First-principles data

- hexagonal ScV2B6 in P6/mmm, No. 191: r²SCAN a-axis lattice constant 5.239 Å, c-axis length 3.182 Å
- tetragonal BaIrRhP2(100) surface in I-4m2, No. 119, 3.9 Å film: r²SCAN (remark: doubtful: the cells may differ in a second way, such as a distortion that only some of them made, so their differences needn't come from the stated change) surface formation energy 1.13 J/m²
- rhombohedral Al4NP3 in R3m, No. 160, Si dopant on a P site (site 3 of 3), 1 in 12: GGA-PBEsol (remark: doubtful: the moment doesn't fit the electron count, so bands are partly filled on this k-mesh) net magnetic moment of the simulation cell (spin only) 0.630 Bohr magnetons, largest local spin magnetic moment μ_spin 0.158 Bohr magnetons
- PtTiAl3 in P3m1: LDA electronic density of states near the Fermi level (within about 0.4 eV) 0.635 states/eV per atom
- NaCl-type SnAs(110) surface, 8.1 Å film: LDA (remark: doubtful) electronic density of states near the Fermi level (within about 0.2 eV) 0.587 states/eV per atom
- beta-HgB4O7, Ga dopant on a Hg site, 1 in 4: r²SCAN+D4 net magnetic moment of the simulation cell (spin only) 1 Bohr magnetons, largest local spin magnetic moment μ_spin 0.260 Bohr magnetons
- ZrNi2Si, (10-10) film, about 10 Å thick (on the ordered crystal's own axes): HSE06 electronic density of states near the Fermi level (within about 0.2 eV) 0.471 states/eV per atom
- trigonal CdHgSSe in P3m1, No. 156, P dopant on a S site (next to 4 Cd), 1 in 9: PET-OMat-S+D3(BJ) (machine-learned potential) energy of substitution 2.16 eV
- trigonal AgZnIn in P3m1, No. 156: r²SCAN a-axis lattice constant 3.151 Å, c-axis length 6.653 Å
- Sn5Ge9Si2 in Cm, neutral Sn vacancy (site 2 of 5), 48-atom cell, from the pure elements: GGA-PBEsol (remark: doubtful) ΔEf -0.06 eV
- rhombohedral AuAg4(10-11) surface in R-3m, No. 166, 9.9 Å film: GGA-PBEsol electronic density of states near the Fermi level (within about 0.2 eV) 0.259 states/eV per atom
- MnTa2S6 in C2/m, sheet, 1 layer: r²SCAN+D3(BJ) formation energy per atom -1.01 eV per atom
- tetragonal SrAgAl3Ga3 in P4mm, No. 99: HSE06 computed Eg 0.00 eV
- triclinic Pb3CdSSe3 in P1, No. 1, neutral Se-on-S antisite defect, 32-atom cell: r²SCAN mean radial displacement of the defect's first coordination shell (positive outward) 0.060 Å, maximum displacement of a host atom from its unrelaxed position 0.086 Å
- Mg3Y3PdAuCu in P3: SCAN+rVV10 electronic density of states near the Fermi level (within about 0.4 eV) 0.732 states/eV per atom
- Pt4GaSn in P4/mmm, (101) surface, 10.2 Å film: r²SCAN electronic density of states near the Fermi level (within about 0.2 eV) 0.323 states/eV per atom
- tetragonal YScSe2 in P4/mmm, No. 123, P dopant on a Se site (next to 2 Sc and 4 Y), 1 in 16: r²SCAN+SOC electronic density of states near the Fermi level (within about 0.4 eV) 0.581 states/eV per atom
- monoclinic CuSn2GaO4 in C2/m, No. 12: SevenNet-l3i5 (machine-learned potential) formation energy per atom -1.23 eV per atom
- orthorhombic Mg2NiGa3 in Cmcm, No. 63: r²SCAN formation energy per atom -0.25 eV per atom
- Ba6Ni2S3O5 in C2: PBEsol+U largest local spin magnetic moment μ_spin 1.461 Bohr magnetons
- trigonal Zn2Al3 in P-3m1, No. 164: rMS-RPBEl (remark: doubtful: it includes the strain energy of another functional's geometry) formation energy per atom 0.04 eV per atom
- monoclinic Au4Ag2Sn3 in C2/m, No. 12: PET-OMat-S (machine-learned potential) atomic volume 21.0 A^3/atom
- monoclinic Hf3NiSi3 in C2/m, No. 12, Ga dopant on a Si site (next to 7 Hf, 1 Ni and 1 Si), 1 in 18: HSE06 (remark: doubtful: it includes the strain energy of another functional's geometry) energy of substitution 0.76 eV
- LaCo2Zn5 in Immm, neutral La vacancy, 32-atom cell: r²SCAN mean radial displacement of the defect's first coordination shell (positive outward) 0.032 Å, maximum displacement of a host atom from its unrelaxed position 0.163 Å